DFT results

| compound | system | method | remark | Cu 2p3/2 core-level binding energy relative to E_F (calibrated against one experimental peak) [eV] | Cu 2p3/2 BE shift from the substrate signal [eV] |
|---|---|---|---|---|---|
| Cu(111) (clean surface) | surface Cu atom (bonded to H and 9 Cu, and to Al of the adsorbate; 0.1 Å above the adsorbate-free surface's top heavy atom; one of 2 alike) beside reacted AlH3(NMe3) (split into C3H11AlN (on Cu) and H (on Cu)), at a coverage of 1.14/nm² | PBEsol ΔSCF on r²SCAN+rVV10 geometries | its lab check passed, but had no case like this; other products may be lower | 933.14 | 0.33 |